hydroxylated monoclinic HfO2(001), with 7.6 bridging OH per nm², reaction O-H* + Si2Cl6 → O-Si(SiCl3)Cl2* + HCl (first ligand exchange; SiCl3 = trichlorosilyl), 1.06 nm² cell by rev-vdW-DF2//r²SCAN+rVV10 (remark: not checked against measurements; other bonds change too) -> reaction energy ΔE, separated reactants → separated products -1.34 eV, reaction energy ΔE, separated reactants → adsorbed products (before desorption) -1.39 eV, energy required to desorb the gaseous product 0.04 eV
Si–N bond cleavage by F⁻ in the silicon nitride cluster model SiF3-NH2 in aqueous solution, 3 additional explicit water molecules, 1 M etchant, associative mechanism by PBE0-D3(BJ)/SMD//B3LYP-D4 (remark: this method missed its lab check; in ωB97M-V/SMD it lies below a neighboring minimum, so is no barrier from that side) -> ΔG‡ of TS3 (step with 2 H transfers) with respect to the separated reactants at 25 °C 10.0 kJ mol⁻¹
clean molybdenum (110) surface, tricarbonyl(trimethylenemethane)ruthenium adsorbed on a full inhibitor layer of 3-hexyne (bound by hexyne → C6H9* + ½ H2; 3.3 per nm²), less one molecule per cell,, simulation cell cross-section 1.54 nm² by transition-state theory on rev-vdW-DF2//r²SCAN+rVV10 (remark: not checked against measurements; with estimated vibrations) -> Ea(molecular desorption, 250 °C) in the Arrhenius rate law 1.50 eV, log10 of the molecular desorption rate constant in s⁻¹ at 150 °C 2.1, log10 of the molecular desorption rate constant in s⁻¹ at 250 °C 5.6, log10 of the molecular desorption rate constant in s⁻¹ at 350 °C 7.9
EI fragmentation CrBr + e⁻ → Br⁺ + Cr + 2e⁻ in the gas phase by B2GP-PLYP-D3(BJ)//ωB97X-D3(BJ) (remark: not checked against measurements; includes a large, rough spin-orbit shift) -> 0 K thermochemical threshold energy 15.00 eV
superlattice of alternating (001) layers of perovskite SrTiO3 and CaZrO3, 1 and 1 cation planes in turn, stress-free, space group Pc, pseudocubic axes a ≤ b by LDA (remark: not checked against measurements) -> unit-cell dimension a 3.920 Å, lattice parameter b 3.920 Å, c-axis length 3.916 Å, Vf.u. 60.17 Å3, mean bridging-anion bond angle between neighbouring octahedra 154.0 deg, greatest deviation of any interaxial angle from 90° 0.6 deg
cubic GaSb (gallium antimonide) [#216], He interstitial at the (111) intrinsic stacking fault, defect charge of 0 by r²SCAN (remark: not checked against measurements) -> defect–fault interaction energy at the energetically preferred fault site, negative if attractive -0.135 eV
CsCl-type RuAl(110) / about 10 Å of melt-quenched TaN / CsCl-type RuAl(110) junction, min. energy over 3 small samples, stack read from bottom to top, orientation relationship: close-packed rows parallel by r²SCAN (remark: a learned potential made the glass) -> mean Bader charge of the interlayer's N atoms -1.66 e, mean Bader charge of the interlayer's Ta atoms 1.80 e
trimethylaluminum, Al(CH3)3, on Si(110) with a single H atop each top-layer Si, non-dissociative adsorption, θ = 0.80 nm⁻² by r²SCAN+rVV10 (remark: not checked against measurements; counts from the monomer, though the vapour can be largely dimers) -> binding energy to the surface (negative if bound) -0.45 eV
rutile SnO2 [P42/mnm], vacancy of O next to a vacancy of Sn, charge -1, spin 1/2, about C1 symmetry, nucleus: Sn with 6 O at 2.02 to 2.08 Å, 3.93 Å from the atom with the most spin by DD-PBE0 on HSE06 geometries (remark: the isotropic part lacks core polarization) -> a_iso(¹¹⁹Sn) 19.6 MHz, A_dip(¹¹⁹Sn) (A∥ = A_iso + 2A_dip) -0.37 MHz
wurtzite Al0.75Sc0.25N with Hf on 18.8% of the cation sites and compensating vacancies on 6.25% of the cation sites, stress-free, one quasi-random Al24Sc12Hf9N48 cell, single domain by HSE (remark: the same calculation in r2SCAN+rVV10 missed its lab check) -> d33 piezoelectric coefficient 63.7 pm/V, d31 piezoelectric coefficient -20.9 pm/V, d15 piezoelectric coefficient -0.1 pm/V, effective piezoelectric coefficient d33,f of a clamped film along c 27.58 pm/V
gas-phase dissociative ionization e⁻ + tBuNH2 → NHtBu + H⁺ + 2 e⁻, parent molecule: tert-butylamine by r²SCAN-D4//ωB97X-D3(BJ) -> 0 K thermochemical threshold energy 17.64 eV
gas-phase reaction PBr3 → PBr2 + Br by r²SCAN-D4//PBE0-D3(BJ) -> bond dissociation enthalpy at 298 K 249.1 kJ mol⁻¹
CHNH2* → CHNH* + H* on the Al-terminated Al3Ti(110) surface by r²SCAN+rVV10//rev-vdW-DF2 (remark: not checked against measurements) -> reaction energy with each species adsorbed separately -0.23 eV
Ga,F-codoped monoclinic Hf0.5Zr0.5O2 (P21/c) with Ga on 6.25% of cation sites and F on 3.12% of anion sites, no applied stress, one SQS realization with cell contents Hf15Zr15Ga2O62F2 by LDA (remark: not checked against measurements) -> calculated band gap Eg (counting any defect levels) 3.6 eV
Ru(tmm)(CO)3 adsorbed on Ru/Si-terminated CsCl-type RuSi(110) precovered with 2.4 tmm per nm², 1.7 nm² cell, tmm: trimethylenemethane by RPBE//rev-vdW-DF2 (remark: the same calculation in rev-vdW-DF2 missed its lab check on clean surfaces) -> ΔE_ads (negative for stable adsorption) 0.30 eV, ΔΔE_ads vs. clean surface (positive = weaker binding) -0.15 eV
a-SiO2 with a surface OH coverage of 4.1 per nm², reaction O-H* + MoCl5 → O-MoCl4* + HCl at a full inhibitor layer of trimethoxy(phenyl)silane (bound by SiPh(OMe)3 + H* → SiC8H11O2* + CH4O; 2.1 per nm²), less one molecule per cell,, A = 1.45 nm², P = 10 Pa by transition-state theory on r²SCAN+rVV10 (remark: not checked against measurements; one patch of a glass that a learned potential made; the reference layer relaxed to a lower form; the slab has a lower form; with estimated vibrations) -> log10 of the net turnover frequency in s⁻¹ at 250 °C, neglecting competing reactions -0.8, log10 of the net turnover frequency in s⁻¹ at 400 °C, neglecting competing reactions -0.7, log10 of the net turnover frequency in s⁻¹ at 550 °C, neglecting competing reactions -0.7
Ge vacancy near the interface of pseudomorphic Si0.5Ge0.5 on Si(001), 3.5 Å into the Si0.5Ge0.5 from interface 1, at a site bonded to 2 Ge + 2 Si, Fermi level at the VBM of Si0.5Ge0.5, against Ge by HSE (remark: one site in one model; not checked against measurements) -> E_f (q = -1) 3.54 eV, E_f (q = -2) 3.96 eV
second transition state in the aqueous cleavage of the Si-N bond of Si(NHSiH3)3-NH2 (a cluster model of silicon nitride) by NH2OH (by its O), 3 further explicit waters, etchant at 1 mol/L, associative path; at this point: Si-N breaks by B3LYP-D4/C-PCM -> distance between the central Si and the leaving N 2.545 Å, absolute value of the imaginary frequency 127 cm-1
InAs (F-43m) with Bi on 6.25% of the As sites (1.1×10²¹ cm⁻³), periodic array of neutral dopants, at the undoped r2SCAN+rVV10 lattice, no spin-orbit coupling by HSE06 on r²SCAN geometries (remark: not checked against measurements) -> number of free carriers per dopant atom in the host bands 0.00, calculated EC − EV of the undoped host 0.377 eV, calculated lowest unoccupied minus highest occupied band energy in the doped supercell over the k-point set 0.302 eV
the gas-phase dissociative ionization e⁻ + GaS → Ga + S⁺ + 2 e⁻ by PBE0-D3(BJ)//ωB97X-D3(BJ) (remark: not checked against measurements) -> 0 K thermochemical threshold energy 14.01 eV
amorphous oxide of In and Zn in the atomic ratio 2:1, O atom (bonded to 2 In and 2 Zn at 1.98 to 2.21 Å), quenched sample no. 2, free of defects by HSE06 on r²SCAN geometries (remark: such values missed their lab check; a learned potential made the glass) -> ¹⁷O quadrupolar coupling constant C_Q -3.28 MHz
Al [Fm-3m], (7 -1 1) surface, unreconstructed, vicinal to (100) by LDA on rescaled PBEsol geometries (remark: not checked against measurements) -> work function φ 4.4 eV
beta-silicon nitride, V_{Si}–V_{N} pair, charge +1, spin 1, on the N site with 3 Si at a mean 1.73 Å, about C1 symmetry, nucleus: Si with 4 N at 1.71 to 1.74 Å, 3.25 Å from the atom with the most spin, mean of 2 alike by HSE (remark: the isotropic part lacks core polarization) -> ²⁹Si HFC Axx (principal value of smallest magnitude) 13.8 MHz, middle principal silicon-29 HFC value by magnitude 15.7 MHz, ²⁹Si principal hyperfine coupling constant of largest magnitude 15.9 MHz
H3O⁺-assisted hydrolysis of Si(NH2)3–N(CH3)2 (a cluster mimicking SiCN) at the Si–N bond in water, explicit solvation by 3 further H2O, 1 mol dm⁻³ etchant, associative mechanism as an alternative to the lowest route found by ωB97M-V/SMD//B3LYP-D4 (remark: this method missed its lab check; ωB97M-V's Si-N barriers are far below those from measured etch rates) -> ΔG‡(25 °C, largest rise from reactants or any earlier minimum) 37.9 kJ mol⁻¹